thermal ALD of MoSi2 on Mo/Si-terminated tetragonal MoSi2(110) from Mo(N(CH3)2)4, then Si2Cl6, then H2, doses: 10 Pa for 2 s then 100 Pa for 10 s then 100 Pa for 10 s, with 5 s purges; a mean-field microkinetic model on optB88-vdW//rev-vdW-DF2 (worse than guessing on published processes) (remark: this model missed its lab check; growth from the precursor alone may be false; the model has no sink for the precursor's carbon, so any that stays limits growth; some by-products' volatility is assumed; unlimited, CVD-like growth from an endless supply of gas, with solid C favoured; the amount may depend on the film's assumed reach; the precursor alone deposits more if its residues can form a compound); net Mo growth per cycle (400 °C): 40 atoms/nm²; net Si growth per cycle (400 °C): 81 atoms/nm²
Mo(EtBz)2 → O₃ → H₂ thermal ALD of Mo on Mo(110), doses: 10 Pa for 2 s then 100 Pa for 10 s then 100 Pa for 10 s, with 5 s purges, PhEt: ethylbenzene; a mean-field microkinetic model on r2SCAN+rVV10//rev-vdW-DF2 (worse than guessing on published processes) (remark: this model missed its lab check; the model has no sink for the precursor's carbon, so any that stays limits growth; saturation is unsure, as dense layers rebuild the surface; no growth of Mo, with solid MoO2 favoured; that may be false, as this functional puts deposition too far uphill; the lack of growth may be false, as a ligand can't leave in the model); net Mo growth per cycle (200 °C): 0.00 atoms/nm²